Sc2Ag2Ti2Se5S3 (Cm) by TM (remark: doubtful: it includes the strain energy of another functional's geometry) -> formation enthalpy -1.16 eV per atom
Zr3VS8 (R-3m), atomically thin sheet, 1L by LDA (remark: doubtful: it includes the strain energy of another functional's geometry) -> formation enthalpy -1.45 eV per atom
Sb3As5Te6 (Pm) by r2SCAN -> formation enthalpy 0.00 eV per atom
Mg2YNi (Cmcm) by r2SCAN -> formation enthalpy -0.22 eV per atom